At the r2SCAN+rVV10 level, Ga1 La5 Se8 (space group No. 82) shows a field gradient Vzz (Ga) of 2.48 ×10²¹ V/m², a field gradient's asymmetry (Ga) of 0.00, a quadrupole coupling size (Ga) of 10.3 MHz and a highest NQR line (Ga) of 5.14 MHz. At the r2SCAN+U level, Ba2 Fe2 La1 O7 (space group No. 139) shows a field gradient Vzz (Ba) of 1.00 ×10²¹ V/m², a field gradient's asymmetry (Ba) of 0.00, a quadrupole coupling size (Ba) of 5.71 MHz, a highest NQR line (Ba) of 2.85 MHz, a field gradient Vzz (La) of 0.09 ×10²¹ V/m² and a field gradient's asymmetry (La) of 0.00. At the r2SCAN meta-GGA level, Ag1 Ga1 S4 Si1 (space group No. 82) shows a field gradient Vzz (Si) of 0.89 ×10²¹ V/m², a field gradient's asymmetry (Si) of 0.00, a field gradient Vzz (S) of -10.8 ×10²¹ V/m², a field gradient's asymmetry (S) of 0.90, a quadrupole coupling size (S) of 18.2 MHz and a highest NQR line (S) of 10.2 MHz. At the r2SCAN meta-GGA level, Al1 Rh2 Zr1 (space group No. 123) shows a field gradient Vzz (Al) of -0.70 ×10²¹ V/m², a field gradient's asymmetry (Al) of 0.00, a quadrupole coupling size (Al) of 2.48 MHz and a highest NQR line (Al) of 0.743 MHz. According to r2SCAN meta-GGA, Cu1 K1 O8 S2 (space group No. 2) has a field gradient Vzz (K) of -2.25 ×10²¹ V/m², a field gradient's asymmetry (K) of 0.27, a quadrupole coupling size (K) of 3.28 MHz, a highest NQR line (K) of 1.66 MHz, a field gradient Vzz (Cu) of -16.9 ×10²¹ V/m² and a field gradient's asymmetry (Cu) of 0.01. According to r2SCAN+U, Mn1 O6 Ta1 V1 (space group No. 163) has a field gradient Vzz (O) of 3.32 ×10²¹ V/m², a field gradient's asymmetry (O) of 0.45, a quadrupole coupling size (O) of 2.05 MHz and a highest NQR line (O) of 0.594 MHz. At the r2SCAN meta-GGA level, B1 Ga2 Ni8 (space group No. 71) shows a field gradient Vzz (Ga) of -1.89 ×10²¹ V/m², a field gradient's asymmetry (Ga) of 0.33, a quadrupole coupling size (Ga) of 7.80 MHz, a highest NQR line (Ga) of 3.97 MHz, a field gradient Vzz (B) of 1.36 ×10²¹ V/m² and a field gradient's asymmetry (B) of 0.19. According to r2SCAN+U, Bi2 Co1 O6 Sn1 (space group No. 14) has a field gradient Vzz (Bi) of -11.4 ×10²¹ V/m², a field gradient's asymmetry (Bi) of 0.89, a quadrupole coupling size (Bi) of 116 MHz, a highest NQR line (Bi) of 18.0 MHz, a field gradient Vzz (Co) of 9.92 ×10²¹ V/m² and a field gradient's asymmetry (Co) of 0.37. According to r2SCAN meta-GGA, Hf8Pd3Ag (space group P4/mmm) has a field gradient Vzz (Ag) of -7.06 ×10²¹ V/m² and a field gradient's asymmetry (Ag) of 0.00. At the r2SCAN+rVV10 level, C30H24CoN4O8 (space group P-1) shows a field gradient Vzz (Co) of -13.9 ×10²¹ V/m², a field gradient's asymmetry (Co) of 0.56, a quadrupole coupling size (Co) of 141 MHz and a highest NQR line (Co) of 29.2 MHz. According to r2SCAN meta-GGA, Ta2NbIn (space group P4/mmm) has a field gradient Vzz (Ta) of -24.4 ×10²¹ V/m², a field gradient's asymmetry (Ta) of 0.00, a quadrupole coupling size (Ta) of 1872 MHz, a highest NQR line (Ta) of 401 MHz, a field gradient Vzz (Nb) of -4.30 ×10²¹ V/m² and a field gradient's asymmetry (Nb) of 0.00. According to r2SCAN+rVV10, Ag1 La1 Sr1 Te3 (space group No. 62) has a field gradient Vzz (Ag) of 2.58 ×10²¹ V/m², a field gradient's asymmetry (Ag) of 0.15, a field gradient Vzz (Sr) of -2.02 ×10²¹ V/m², a field gradient's asymmetry (Sr) of 0.30, a quadrupole coupling size (Sr) of 14.9 MHz and a highest NQR line (Sr) of 2.46 MHz. According to r2SCAN meta-GGA, Mg1 Pd5 Pt2 (space group No. 55) has a field gradient Vzz (Mg) of 0.26 ×10²¹ V/m², a field gradient's asymmetry (Mg) of 0.05, a quadrupole coupling size (Mg) of 1.24 MHz and a highest NQR line (Mg) of 0.372 MHz. At the r2SCAN+rVV10 level, C18H9BBrF2N3 (space group No. 2) shows a field gradient Vzz (B) of -0.35 ×10²¹ V/m², a field gradient's asymmetry (B) of 0.30, a quadrupole coupling size (B) of 0.341 MHz, a highest NQR line (B) of 0.173 MHz, a field gradient Vzz (Br) of 73.6 ×10²¹ V/m² and a field gradient's asymmetry (Br) of 0.08. At the r2SCAN meta-GGA level, Cu10Zn4FeGe5S20 (space group C2) shows a field gradient Vzz (Fe) of -11.0 ×10²¹ V/m² and a field gradient's asymmetry (Fe) of 0.01. At the r2SCAN+rVV10 level, Al4 Cd1 S1 Sb4 (space group No. 160) shows a field gradient Vzz (Cd) of -6.66 ×10²¹ V/m², a field gradient's asymmetry (Cd) of 0.00, a field gradient Vzz (S) of 0.22 ×10²¹ V/m², a field gradient's asymmetry (S) of 0.00, a quadrupole coupling size (S) of 0.366 MHz and a highest NQR line (S) of 0.183 MHz.